DFT results

aqueous In-O scission with OH⁻ as the etching species (InF$_2$(H$_2$O)-OIn(OH)$_2$(H$_2$O) cluster for In$_2$O$_3$), extra explicit H2O: 3, etchant: 1 mol/L, reaction type: hydrolysis; ωB97M-V/SMD//B3LYP-D4 (remark: this method missed its lab check; the metal has fewer neighbors than in many solids, so may react far more easily than its film; the metal may hold too few waters; ωB97M-V's barriers on metals are below measured ones; forms with a further bridge, which can be much lower, were left out); gas-phase electronic contribution to the activation free energy at 25 °C 17.1 kJ mol⁻¹; solvation part of ΔG$_{act}$ (continuum model, T = 25 °C) 27.4 kJ mol⁻¹; ΔZPE term of the free-energy barrier ΔG‡ at 25 °C -1.9 kJ mol⁻¹; thermal contribution to the activation enthalpy (excluding zero-point energy) at 25 °C -2.4 kJ mol⁻¹; ΔG‡ − ΔH‡ at 25 °C (entropic term, −TΔS‡) 4.0 kJ mol⁻¹
aqueous-phase Si–H hydrolysis by H2O in the SiH(SiH$_3$)$_2$-H cluster model of Si, no further explicit waters, etchant at 1 mol/L, direct path with no adduct; ωB97M-V/SMD//B3LYP-D4 (remark: this method missed its lab check); gas-phase electronic contribution to the activation free energy at 25 °C 155.7 kJ mol⁻¹; solvation part of ΔG$_{act}$ (continuum model, T = 25 °C) 3.1 kJ mol⁻¹; ΔZPE term of the free-energy barrier ΔG‡ at 25 °C -4.0 kJ mol⁻¹; thermal contribution to the activation enthalpy (excluding zero-point energy) at 25 °C -3.3 kJ mol⁻¹; ΔG‡ − ΔH‡ at 25 °C (entropic term, −TΔS‡) 28.0 kJ mol⁻¹
the aqueous cleavage of the Si-O bond of Si(OH)2-O in the ring Si(OH)2O(SiH2O) (a cluster model of strained SiO2) by HF with H3O⁺, 3 further explicit waters, etchant at 1 mol/L, its parts already together, associative path; ωB97M-V/SMD//B3LYP-D4 (remark: this method missed its lab check); gas-phase electronic contribution to the activation free energy at 25 °C -46.1 kJ mol⁻¹; solvation part of ΔG$_{act}$ (continuum model, T = 25 °C) 16.9 kJ mol⁻¹; ΔZPE term of the free-energy barrier ΔG‡ at 25 °C 10.6 kJ mol⁻¹; thermal contribution to the activation enthalpy (excluding zero-point energy) at 25 °C -1.7 kJ mol⁻¹; ΔG‡ − ΔH‡ at 25 °C (entropic term, −TΔS‡) 56.2 kJ mol⁻¹
the aqueous cleavage of the Si-N bond of Si(NH2)3-NHSiF3 (a cluster model of silicon nitride) by H3PO4, 3 further explicit waters, etchant at 1 mol/L, associative path; ωB97M-V/SMD//B3LYP-D4 (remark: this method missed its lab check; probably overstates the barrier, as another protonated group would leave first; ωB97M-V's Si-N barriers are far below those from measured etch rates); gas-phase electronic contribution to the activation free energy at 25 °C 73.3 kJ mol⁻¹; solvation part of ΔG$_{act}$ (continuum model, T = 25 °C) 67.0 kJ mol⁻¹; ΔZPE term of the free-energy barrier ΔG‡ at 25 °C -16.9 kJ mol⁻¹; thermal contribution to the activation enthalpy (excluding zero-point energy) at 25 °C -4.2 kJ mol⁻¹; ΔG‡ − ΔH‡ at 25 °C (entropic term, −TΔS‡) 9.2 kJ mol⁻¹
aqueous cleavage of the In-O bond of [In(OH)3-OSi(OH)3]⁻ (a cluster model of a silicate of In) by F⁻, 3 extra explicit H2O, [etchant] = 1 M, incoming ligand coordinates to the metal first; ωB97M-V/SMD//B3LYP-D4 (remark: this method missed its lab check; continuum solvation is poor at so high a charge; the metal has fewer neighbors than in many solids, so may react far more easily than its film; the metal may hold too few waters; ωB97M-V's barriers on metals are below measured ones; forms with a further bridge, which can be much lower, were left out); gas-phase electronic contribution to the activation free energy at 25 °C 174.0 kJ mol⁻¹; solvation part of ΔG$_{act}$ (continuum model, T = 25 °C) -208.8 kJ mol⁻¹; ΔZPE term of the free-energy barrier ΔG‡ at 25 °C 3.7 kJ mol⁻¹; thermal contribution to the activation enthalpy (excluding zero-point energy) at 25 °C -10.7 kJ mol⁻¹; ΔG‡ − ΔH‡ at 25 °C (entropic term, −TΔS‡) 82.9 kJ mol⁻¹
aqueous Ti-O scission with HCl as the etching species (TiF$_3$-OTi(OH)$_3$ cluster for TiO$_2$), with 3 extra waters treated explicitly, 1 mol L⁻¹ preassembled etchant, metal first coordinates the incoming group; ωB97M-V/SMD//B3LYP-D4 (remark: this method missed its lab check; the metal has fewer neighbors than in many solids, so may react far more easily than its film; the metal may hold too few waters; ωB97M-V's barriers on metals are below measured ones; forms with a further bridge, which can be much lower, were left out); gas-phase electronic contribution to the activation free energy at 25 °C 67.2 kJ mol⁻¹; solvation part of ΔG$_{act}$ (continuum model, T = 25 °C) 8.7 kJ mol⁻¹; ΔZPE term of the free-energy barrier ΔG‡ at 25 °C -12.2 kJ mol⁻¹; thermal contribution to the activation enthalpy (excluding zero-point energy) at 25 °C 2.6 kJ mol⁻¹; ΔG‡ − ΔH‡ at 25 °C (entropic term, −TΔS‡) -9.0 kJ mol⁻¹
aqueous cleavage of the Si-Si bond of SiH2(OH)-SiH2CH3 (a cluster model of carbon-doped silicon) by HF, 3 additional explicit H₂O, etchant at 1 mol L⁻¹, associative reaction path; ωB97M-V/SMD//B3LYP-D4 (remark: this method missed its lab check); gas-phase electronic contribution to the activation free energy at 25 °C 84.2 kJ mol⁻¹; solvation part of ΔG$_{act}$ (continuum model, T = 25 °C) -32.0 kJ mol⁻¹; ΔZPE term of the free-energy barrier ΔG‡ at 25 °C 4.7 kJ mol⁻¹; thermal contribution to the activation enthalpy (excluding zero-point energy) at 25 °C 0.4 kJ mol⁻¹; ΔG‡ − ΔH‡ at 25 °C (entropic term, −TΔS‡) 45.8 kJ mol⁻¹
aqueous Si-N scission with HF as the etching species (Si(CH$_2$SiH$_3$)(OH)$_2$-NHSiH$_3$ cluster for SiCN), 3 additional explicit H₂O, etchant at 1 mol L⁻¹, associative reaction path; ωB97M-V/SMD//B3LYP-D4 (remark: this method missed its lab check; ωB97M-V's Si-N barriers are far below those from measured etch rates); gas-phase electronic contribution to the activation free energy at 25 °C 20.9 kJ mol⁻¹; solvation part of ΔG$_{act}$ (continuum model, T = 25 °C) -36.8 kJ mol⁻¹; ΔZPE term of the free-energy barrier ΔG‡ at 25 °C 15.4 kJ mol⁻¹; thermal contribution to the activation enthalpy (excluding zero-point energy) at 25 °C -1.1 kJ mol⁻¹; ΔG‡ − ΔH‡ at 25 °C (entropic term, −TΔS‡) 53.7 kJ mol⁻¹
the aqueous cleavage of the Si-Cl bond of SiH(SiH3)2-Cl (a cluster model of silicon after a halogen's etch) by HF, 3 further explicit waters, etchant at 1 mol/L, associative path; ωB97M-V/SMD//B3LYP-D4 (remark: this method missed its lab check); gas-phase electronic contribution to the activation free energy at 25 °C 0.6 kJ mol⁻¹; solvation part of ΔG$_{act}$ (continuum model, T = 25 °C) -16.2 kJ mol⁻¹; ΔZPE term of the free-energy barrier ΔG‡ at 25 °C -0.3 kJ mol⁻¹; thermal contribution to the activation enthalpy (excluding zero-point energy) at 25 °C 2.0 kJ mol⁻¹; ΔG‡ − ΔH‡ at 25 °C (entropic term, −TΔS‡) 46.6 kJ mol⁻¹
Si-O bond breaking (Al silicate cluster: Si(OH)$_3$-OAl(OH)$_2$(H$_2$O), etching species: HF$_2$⁻, solvent: water), 3 additional explicit H₂O, etchant at 1 mol L⁻¹, associative reaction path; ωB97M-V/SMD//B3LYP-D4 (remark: this method missed its lab check; the metal has fewer neighbors than in many solids, so may react far more easily than its film; the metal may hold too few waters; forms with a further bridge, which can be much lower, were left out); gas-phase electronic contribution to the activation free energy at 25 °C 88.5 kJ mol⁻¹; solvation part of ΔG$_{act}$ (continuum model, T = 25 °C) -28.3 kJ mol⁻¹; ΔZPE term of the free-energy barrier ΔG‡ at 25 °C -10.6 kJ mol⁻¹; thermal contribution to the activation enthalpy (excluding zero-point energy) at 25 °C -2.7 kJ mol⁻¹; ΔG‡ − ΔH‡ at 25 °C (entropic term, −TΔS‡) 5.8 kJ mol⁻¹
aqueous cleavage of the In-O bond of In(OH)2(H2O)-OSn(OH)3 (a cluster model of an oxide of In, Ga, Zn or Sn, such as IGZO or ITO) by acid hydrolysis with H3O⁺, extra explicit H2O: 3, etchant: 1 mol/L, reaction type: hydrolysis; ωB97M-V/SMD//B3LYP-D4 (remark: this method missed its lab check; the metal has fewer neighbors than in many solids, so may react far more easily than its film; the metal may hold too few waters; ωB97M-V's barriers on metals are below measured ones; forms with a further bridge, which can be much lower, were left out); gas-phase electronic contribution to the activation free energy at 25 °C 54.2 kJ mol⁻¹; solvation part of ΔG$_{act}$ (continuum model, T = 25 °C) -15.8 kJ mol⁻¹; ΔZPE term of the free-energy barrier ΔG‡ at 25 °C 4.8 kJ mol⁻¹; thermal contribution to the activation enthalpy (excluding zero-point energy) at 25 °C -7.6 kJ mol⁻¹; ΔG‡ − ΔH‡ at 25 °C (entropic term, −TΔS‡) 16.3 kJ mol⁻¹
wet chemical oxidation of the Si-Si bond of SiF$_3$-Si(SiH$_3$)$_3$ (Si cluster model) with aqueous H$_2$O$_2$, 3 more waters included explicitly, 1 mol dm⁻³ etchant, oxidation proceeds stepwise; ωB97M-V/SMD//B3LYP-D4 (remark: this method missed its lab check); gas-phase electronic contribution to the activation free energy at 25 °C -29.6 kJ mol⁻¹; solvation part of ΔG$_{act}$ (continuum model, T = 25 °C) 27.7 kJ mol⁻¹; ΔZPE term of the free-energy barrier ΔG‡ at 25 °C 1.6 kJ mol⁻¹; thermal contribution to the activation enthalpy (excluding zero-point energy) at 25 °C -2.0 kJ mol⁻¹; ΔG‡ − ΔH‡ at 25 °C (entropic term, −TΔS‡) 58.2 kJ mol⁻¹
wet chemical oxidation of the Si-Si bond of SiH$_2$(OH)-SiH$_2$SiH$_3$ (Si cluster model) with aqueous H$_2$O$_2$, 3 more waters included explicitly, 1 mol dm⁻³ etchant, oxidation proceeds stepwise; ωB97M-V/SMD//B3LYP-D4 (remark: this method missed its lab check); gas-phase electronic contribution to the activation free energy at 25 °C -7.2 kJ mol⁻¹; solvation part of ΔG$_{act}$ (continuum model, T = 25 °C) 53.2 kJ mol⁻¹; ΔZPE term of the free-energy barrier ΔG‡ at 25 °C 3.8 kJ mol⁻¹; thermal contribution to the activation enthalpy (excluding zero-point energy) at 25 °C -4.6 kJ mol⁻¹; ΔG‡ − ΔH‡ at 25 °C (entropic term, −TΔS‡) 62.0 kJ mol⁻¹
aqueous In-O scission with HCl as the etching species (In(OH)F(H$_2$O)-OIn(OH)$_2$(H$_2$O) cluster for In$_2$O$_3$), with 3 extra waters treated explicitly, 1 mol L⁻¹ preassembled etchant, metal first coordinates the incoming group; ωB97M-V/SMD//B3LYP-D4 (remark: this method missed its lab check; the metal has fewer neighbors than in many solids, so may react far more easily than its film; the metal may hold too few waters; ωB97M-V's barriers on metals are below measured ones; forms with a further bridge, which can be much lower, were left out); gas-phase electronic contribution to the activation free energy at 25 °C 89.2 kJ mol⁻¹; solvation part of ΔG$_{act}$ (continuum model, T = 25 °C) -45.2 kJ mol⁻¹; ΔZPE term of the free-energy barrier ΔG‡ at 25 °C -0.1 kJ mol⁻¹; thermal contribution to the activation enthalpy (excluding zero-point energy) at 25 °C -1.9 kJ mol⁻¹; ΔG‡ − ΔH‡ at 25 °C (entropic term, −TΔS‡) 2.9 kJ mol⁻¹
aqueous oxidation of the Si-Si bond of SiF-Si at a corner of a ten-atom cage cut from silicon and capped with H, as on a (111) face (a cluster model of silicon) by peracetic acid, 3 more waters included explicitly, 1 mol dm⁻³ etchant, oxidation proceeds stepwise; ωB97M-V/SMD//B3LYP-D4 (remark: this method missed its lab check); gas-phase electronic contribution to the activation free energy at 25 °C 103.7 kJ mol⁻¹; solvation part of ΔG$_{act}$ (continuum model, T = 25 °C) -74.0 kJ mol⁻¹; ΔZPE term of the free-energy barrier ΔG‡ at 25 °C -0.3 kJ mol⁻¹; thermal contribution to the activation enthalpy (excluding zero-point energy) at 25 °C 1.6 kJ mol⁻¹; ΔG‡ − ΔH‡ at 25 °C (entropic term, −TΔS‡) 54.4 kJ mol⁻¹
Si-Si oxidation in Si(GeH$_3$)(SiH$_3$)(OH)-SiH$_3$ (SiGe model cluster) by H$_2$O$_2$(aq), 3 more waters included explicitly, 1 mol dm⁻³ etchant, oxidation proceeds stepwise; ωB97M-V/SMD//B3LYP-D4 (remark: this method missed its lab check); gas-phase electronic contribution to the activation free energy at 25 °C 5.9 kJ mol⁻¹; solvation part of ΔG$_{act}$ (continuum model, T = 25 °C) 39.1 kJ mol⁻¹; ΔZPE term of the free-energy barrier ΔG‡ at 25 °C 2.3 kJ mol⁻¹; thermal contribution to the activation enthalpy (excluding zero-point energy) at 25 °C -3.7 kJ mol⁻¹; ΔG‡ − ΔH‡ at 25 °C (entropic term, −TΔS‡) 62.3 kJ mol⁻¹
attack of aqueous F⁻ on the oxide of SiGe (modeled by the Ge(OH)$_3$-OSiH$_3$ cluster) with rupture of the Ge–O bond, 3 additional explicit H₂O, etchant at 1 mol L⁻¹, associative reaction path; ωB97M-V/SMD//B3LYP-D4 (remark: this method missed its lab check); gas-phase electronic contribution to the activation free energy at 25 °C -121.1 kJ mol⁻¹; solvation part of ΔG$_{act}$ (continuum model, T = 25 °C) 97.3 kJ mol⁻¹; ΔZPE term of the free-energy barrier ΔG‡ at 25 °C 13.3 kJ mol⁻¹; thermal contribution to the activation enthalpy (excluding zero-point energy) at 25 °C -6.2 kJ mol⁻¹; ΔG‡ − ΔH‡ at 25 °C (entropic term, −TΔS‡) 70.9 kJ mol⁻¹
the aqueous cleavage of the Si-Si bond of Si(SiH3)3-SiH3 (a cluster model of silicon) by OH⁻, 3 further explicit waters, etchant at 1 mol/L, direct path with no adduct; ωB97M-V/SMD//B3LYP-D4 (remark: this method missed its lab check); gas-phase electronic contribution to the activation free energy at 25 °C -75.0 kJ mol⁻¹; solvation part of ΔG$_{act}$ (continuum model, T = 25 °C) 74.2 kJ mol⁻¹; ΔZPE term of the free-energy barrier ΔG‡ at 25 °C 9.5 kJ mol⁻¹; thermal contribution to the activation enthalpy (excluding zero-point energy) at 25 °C -1.8 kJ mol⁻¹; ΔG‡ − ΔH‡ at 25 °C (entropic term, −TΔS‡) 58.4 kJ mol⁻¹
aqueous cleavage of the Si-O bond of SiF3-OSO2OH (a cluster model of SiO2 in sulfuric acid) by F⁻, 3 additional explicit H₂O, etchant at 1 mol L⁻¹, associative reaction path; ωB97M-V/SMD//B3LYP-D4 (remark: this method missed its lab check); gas-phase electronic contribution to the activation free energy at 25 °C -58.7 kJ mol⁻¹; solvation part of ΔG$_{act}$ (continuum model, T = 25 °C) 79.0 kJ mol⁻¹; ΔZPE term of the free-energy barrier ΔG‡ at 25 °C -1.0 kJ mol⁻¹; thermal contribution to the activation enthalpy (excluding zero-point energy) at 25 °C -1.0 kJ mol⁻¹; ΔG‡ − ΔH‡ at 25 °C (entropic term, −TΔS‡) 2.6 kJ mol⁻¹
splitting of SiH$_2$(OH)-Si(GeH$_3$)$_3$ (a cluster standing in for SiGe) at its Si-Si bond by HF in water, 3 additional explicit H₂O, etchant at 1 mol L⁻¹, associative reaction path; ωB97M-V/SMD//B3LYP-D4 (remark: this method missed its lab check); gas-phase electronic contribution to the activation free energy at 25 °C 24.8 kJ mol⁻¹; solvation part of ΔG$_{act}$ (continuum model, T = 25 °C) -26.8 kJ mol⁻¹; ΔZPE term of the free-energy barrier ΔG‡ at 25 °C 9.3 kJ mol⁻¹; thermal contribution to the activation enthalpy (excluding zero-point energy) at 25 °C -0.8 kJ mol⁻¹; ΔG‡ − ΔH‡ at 25 °C (entropic term, −TΔS‡) 54.9 kJ mol⁻¹
Si–C bond cleavage in the low-k organosilicate cluster model SiF$_3$–CH$_3$ by two HF molecules in aqueous solution, extra explicit H2O: 3, etchant: 1 mol/L, preassociated, mechanism: associative; ωB97M-V/SMD//B3LYP-D4 (remark: this method missed its lab check); gas-phase electronic contribution to the activation free energy at 25 °C 110.0 kJ mol⁻¹; solvation part of ΔG$_{act}$ (continuum model, T = 25 °C) -25.0 kJ mol⁻¹; ΔZPE term of the free-energy barrier ΔG‡ at 25 °C 3.6 kJ mol⁻¹; thermal contribution to the activation enthalpy (excluding zero-point energy) at 25 °C -0.3 kJ mol⁻¹; ΔG‡ − ΔH‡ at 25 °C (entropic term, −TΔS‡) 52.8 kJ mol⁻¹
aqueous oxidation of the Si-Si bond of SiH2(OH)-SiH2PH2 (a cluster model of phosphorus-doped silicon) by HO2⁻, 3 more waters included explicitly, 1 mol dm⁻³ etchant, oxidation proceeds stepwise; ωB97M-V/SMD//B3LYP-D4 (remark: this method missed its lab check); gas-phase electronic contribution to the activation free energy at 25 °C 9.9 kJ mol⁻¹; solvation part of ΔG$_{act}$ (continuum model, T = 25 °C) 12.4 kJ mol⁻¹; ΔZPE term of the free-energy barrier ΔG‡ at 25 °C 3.2 kJ mol⁻¹; thermal contribution to the activation enthalpy (excluding zero-point energy) at 25 °C -4.5 kJ mol⁻¹; ΔG‡ − ΔH‡ at 25 °C (entropic term, −TΔS‡) 11.6 kJ mol⁻¹
wet-etch reaction in which aqueous OH⁻ breaks the Ge-Ge bond of germanium modeled as a GeH(GeH$_3$)$_2$-GeH$_3$ cluster, 3 more waters included explicitly, 1 mol dm⁻³ etchant, proceeds directly with no adduct; ωB97M-V/SMD//B3LYP-D4 (remark: this method missed its lab check; ωB97M-V's barriers for Ge and SiGe are far above those from measured etch rates); gas-phase electronic contribution to the activation free energy at 25 °C -5.4 kJ mol⁻¹; solvation part of ΔG$_{act}$ (continuum model, T = 25 °C) 71.8 kJ mol⁻¹; ΔZPE term of the free-energy barrier ΔG‡ at 25 °C -4.0 kJ mol⁻¹; thermal contribution to the activation enthalpy (excluding zero-point energy) at 25 °C -0.9 kJ mol⁻¹; ΔG‡ − ΔH‡ at 25 °C (entropic term, −TΔS‡) 54.2 kJ mol⁻¹
H$_3$O⁺-assisted hydrolysis of Si(OH)$_3$–OSi(OH)$_3$ (a cluster mimicking SiO$_2$) at the Si–O bond in water, 3 additional explicit H₂O, etchant at 1 mol L⁻¹, associative reaction path; ωB97M-V/SMD//B3LYP-D4 (remark: this method missed its lab check; probably too high, as the hydronium must stay beside the bond); gas-phase electronic contribution to the activation free energy at 25 °C -48.9 kJ mol⁻¹; solvation part of ΔG$_{act}$ (continuum model, T = 25 °C) 65.2 kJ mol⁻¹; ΔZPE term of the free-energy barrier ΔG‡ at 25 °C 9.9 kJ mol⁻¹; thermal contribution to the activation enthalpy (excluding zero-point energy) at 25 °C -5.1 kJ mol⁻¹; ΔG‡ − ΔH‡ at 25 °C (entropic term, −TΔS‡) 65.6 kJ mol⁻¹
aqueous In-N scission with HF as the etching species (In(OH)F(H$_2$O)-NHIn(OH)$_2$(H$_2$O) cluster for InN), 3 extra explicit H2O, [etchant] = 1 M, incoming ligand coordinates to the metal first; ωB97M-V/SMD//B3LYP-D4 (remark: this method missed its lab check; the metal has fewer neighbors than in many solids, so may react far more easily than its film; the metal may hold too few waters; ωB97M-V's barriers on metals are below measured ones; forms with a further bridge, which can be much lower, were left out); gas-phase electronic contribution to the activation free energy at 25 °C 71.9 kJ mol⁻¹; solvation part of ΔG$_{act}$ (continuum model, T = 25 °C) -6.5 kJ mol⁻¹; ΔZPE term of the free-energy barrier ΔG‡ at 25 °C -6.7 kJ mol⁻¹; thermal contribution to the activation enthalpy (excluding zero-point energy) at 25 °C -1.5 kJ mol⁻¹; ΔG‡ − ΔH‡ at 25 °C (entropic term, −TΔS‡) 2.5 kJ mol⁻¹
the aqueous cleavage of the Ge-Si bond of GeH2(SiH3)-SiH3 (a cluster model of SiGe) by OH⁻ with N(CH3)4⁺, 3 further explicit waters, etchant at 1 mol/L, its parts already together, direct path with no adduct; ωB97M-V/SMD//B3LYP-D4 (remark: this method missed its lab check; ωB97M-V's barriers for Ge and SiGe are far above those from measured etch rates); gas-phase electronic contribution to the activation free energy at 25 °C 34.6 kJ mol⁻¹; solvation part of ΔG$_{act}$ (continuum model, T = 25 °C) 34.0 kJ mol⁻¹; ΔZPE term of the free-energy barrier ΔG‡ at 25 °C -5.7 kJ mol⁻¹; thermal contribution to the activation enthalpy (excluding zero-point energy) at 25 °C 0.6 kJ mol⁻¹; ΔG‡ − ΔH‡ at 25 °C (entropic term, −TΔS‡) 51.6 kJ mol⁻¹
aqueous Si–N bond cleavage in Si(NHSiH$_3$)(NH$_2$)$_2$-NH$_2$ (Si3N4 cluster model) by H2O with the assistance of H$_3$PO$_4$, 3 additional explicit H₂O, etchant at 1 mol L⁻¹, associative reaction path; ωB97M-V/SMD//B3LYP-D4 (remark: this method missed its lab check; ωB97M-V's Si-N barriers are far below those from measured etch rates); gas-phase electronic contribution to the activation free energy at 25 °C -40.8 kJ mol⁻¹; solvation part of ΔG$_{act}$ (continuum model, T = 25 °C) 81.4 kJ mol⁻¹; ΔZPE term of the free-energy barrier ΔG‡ at 25 °C -11.9 kJ mol⁻¹; thermal contribution to the activation enthalpy (excluding zero-point energy) at 25 °C 1.4 kJ mol⁻¹; ΔG‡ − ΔH‡ at 25 °C (entropic term, −TΔS‡) -3.1 kJ mol⁻¹
rupture of the Si–N linkage upon H$_2$PO$_4$⁻ attack on Si(OH)$_3$–N(SiH$_3$)$_2$ (a molecular model of silicon nitride) in aqueous media, 3 additional explicit H₂O, etchant at 1 mol L⁻¹, associative reaction path; ωB97M-V/SMD//B3LYP-D4 (remark: this method missed its lab check; ωB97M-V's Si-N barriers are far below those from measured etch rates); gas-phase electronic contribution to the activation free energy at 25 °C -133.1 kJ mol⁻¹; solvation part of ΔG$_{act}$ (continuum model, T = 25 °C) 133.2 kJ mol⁻¹; ΔZPE term of the free-energy barrier ΔG‡ at 25 °C 6.3 kJ mol⁻¹; thermal contribution to the activation enthalpy (excluding zero-point energy) at 25 °C -3.8 kJ mol⁻¹; ΔG‡ − ΔH‡ at 25 °C (entropic term, −TΔS‡) 64.6 kJ mol⁻¹
Si-O bond breaking by F⁻(aq) in SiO$_2$ modeled as a SiF$_3$-OSiH$_3$ cluster, 3 additional explicit H₂O, etchant at 1 mol L⁻¹, associative reaction path; ωB97M-V/SMD//B3LYP-D4 (remark: this method missed its lab check; rough, as its top isn't a saddle); gas-phase electronic contribution to the activation free energy at 25 °C -33.8 kJ mol⁻¹; solvation part of ΔG$_{act}$ (continuum model, T = 25 °C) 15.3 kJ mol⁻¹; ΔZPE term of the free-energy barrier ΔG‡ at 25 °C 8.6 kJ mol⁻¹; thermal contribution to the activation enthalpy (excluding zero-point energy) at 25 °C -0.1 kJ mol⁻¹; ΔG‡ − ΔH‡ at 25 °C (entropic term, −TΔS‡) 56.2 kJ mol⁻¹
aqueous In-O scission with HF as the etching species (InF$_2$(H$_2$O)-OIn(OH)$_2$(H$_2$O) cluster for In$_2$O$_3$), 3 extra explicit H2O, [etchant] = 1 M, incoming ligand coordinates to the metal first; ωB97M-V/SMD//B3LYP-D4 (remark: this method missed its lab check; the metal has fewer neighbors than in many solids, so may react far more easily than its film; the metal may hold too few waters; ωB97M-V's barriers on metals are below measured ones; forms with a further bridge, which can be much lower, were left out); gas-phase electronic contribution to the activation free energy at 25 °C 53.8 kJ mol⁻¹; solvation part of ΔG$_{act}$ (continuum model, T = 25 °C) -4.6 kJ mol⁻¹; ΔZPE term of the free-energy barrier ΔG‡ at 25 °C -2.0 kJ mol⁻¹; thermal contribution to the activation enthalpy (excluding zero-point energy) at 25 °C -3.5 kJ mol⁻¹; ΔG‡ − ΔH‡ at 25 °C (entropic term, −TΔS‡) 7.4 kJ mol⁻¹
the aqueous oxidation of the Si-H bond of Si(AsH2)(SiH3)(OH)-H (a cluster model of silicon with arsenic) by HO2⁻, 3 further explicit waters, etchant at 1 mol/L, multistep oxidation; ωB97M-V/SMD//B3LYP-D4 (remark: this method missed its lab check; probably too high, as this functional overestimates saddles with a long O-O bond); gas-phase electronic contribution to the activation free energy at 25 °C 49.8 kJ mol⁻¹; solvation part of ΔG$_{act}$ (continuum model, T = 25 °C) 24.2 kJ mol⁻¹; ΔZPE term of the free-energy barrier ΔG‡ at 25 °C -4.6 kJ mol⁻¹; thermal contribution to the activation enthalpy (excluding zero-point energy) at 25 °C -2.7 kJ mol⁻¹; ΔG‡ − ΔH‡ at 25 °C (entropic term, −TΔS‡) 8.8 kJ mol⁻¹
aqueous cleavage of the Si-O bond of Si((CH2)3NH2)(OH)2-OSiH3 (a cluster model of a low-k film or a silane's monolayer) by HF, 3 additional explicit H₂O, etchant at 1 mol L⁻¹, associative reaction path; ωB97M-V/SMD//B3LYP-D4 (remark: this method missed its lab check); gas-phase electronic contribution to the activation free energy at 25 °C 34.4 kJ mol⁻¹; solvation part of ΔG$_{act}$ (continuum model, T = 25 °C) 13.6 kJ mol⁻¹; ΔZPE term of the free-energy barrier ΔG‡ at 25 °C -0.6 kJ mol⁻¹; thermal contribution to the activation enthalpy (excluding zero-point energy) at 25 °C -2.6 kJ mol⁻¹; ΔG‡ − ΔH‡ at 25 °C (entropic term, −TΔS‡) 8.9 kJ mol⁻¹